First-principles data

Within PBEsol on HSE06 geometries, Au substituting for Ga in gallium phosphide (charge +1, spin 3/2, about Td symmetry, nucleus: P with 4 Ga at 2.36 to 2.37 Å, 5.95 Å from the atom with the most spin, mean of 12 alike) (remark: the ground state is unsure; a mean over unlike nuclei or directions; not a gapped ground state in this method; the isotropic part lacks core polarization; in a test radical the isotropic part was over 25% off the all-electron value) is found to have an isotropic ³¹P hyperfine coupling constant of 10.5 MHz and a b(³¹P) (A∥ = a + 2b) of 4.87 MHz. Within LAK on r²SCAN geometries, an In atom (bonded to 5 O; to 6 O without the defect; 2.37 Å from the defect) at an O vacancy holding one H (charge +1; as H on metal; the missing O was bonded to 2 In and 2 Zn; nearest metals Zn at 1.9 Å, Zn at 2.2 Å, In at 2.4 Å, In at 2.4 Å and Zn at 3.1 Å) in a-InZnO (In:Zn = 1:3) (remark: such values missed their lab check, which had only other elements; a learned potential made the glass) is found to have a C_Q (e²qQ/h) of ¹¹⁵In of -307 MHz. Within r²SCAN, Sn4AuNi2 (space group R-3m, No. 166) (remark: not checked against measurements) is found to have a ballistic conductance per unit area across the (0001) plane of 0.425 ×10¹⁵ S/m², a ballistic conductance per unit area across the (10-10) plane of 0.673 ×10¹⁵ S/m², a ballistic conductance per unit area across the (11-20) plane of 0.650 ×10¹⁵ S/m², a ballistic conductance per unit area across the (10-11) plane of 0.671 ×10¹⁵ S/m² and a mean ballistic G/A, averaged over all planes of 0.579 ×10¹⁵ S/m². An O atom (in C5CrO5; bonded to C; O-C 1.14 Å; one of 2 alike) of the adsorbed product of the step Cr(CO)6 → Cr(CO)5* + CO on HfO2(-111) (monoclinic, hydroxylated, 2.3 terminal OH nm⁻² + 2.3 bridging OH nm⁻²) (coverage = 0.76/nm2) was studied in HSE06 ΔSCF on r²SCAN+rVV10 geometries (remark: its lab check passed, but had no case like this; the product may have lower forms; less sure, as electrons probably drifted into a level that the hole pulls down), where its O 1s binding energy (referenced to the vacuum level of the adsorbate-free surface, calibrated to one measured line) equals 538.95 eV and its binding energy offset of the oxygen 1s photoemission peak from the substrate's own peak equals 3.75 eV.